DFT results

| Formula | Symmetry | Case | experiment | Theory | net magnetization [μB per atom] |
|---|---|---|---|---|---|
| SrMnCO2 | Pmmm, No. 47 | uniaxial [100] strain of +1% | - | DFT (PBEsol) | 0.00 |
| FeCl3 (iron(III) chloride) | - | freestanding sheet | - | revTPSS | 0.00 |
| HfWV2O8 | P2, No. 3 | - | - | rVV10 | 0.33 |
| Ni3Fe | C2/m, No. 12 | - | Ni3Fe (Cu3Au type, Pm-3m): saturation moment per atom = 1.2 μB (ordered, approximate) | DFT (PBE) | 1.14 |
| Cr2S3 (chromium sesquisulfide) | R-3, No. 148 | uniaxial [0001] strain of +2.4% | - | PBEsol+U | 0.00 |
| GdGaO3 | R3c | - | - | DFT (PBEsol) | 1.40 |
| PtNi3 | Pmmm | +0.8% uniaxial strain along [010] | unstrained Ni0.75Pt0.25 (alloy): saturation moment per atom = 0.44 μB | WC | 0.58 |
| CuNi2O3 | I4/mmm, No. 139 | - | - | LDA+U | 0.64 |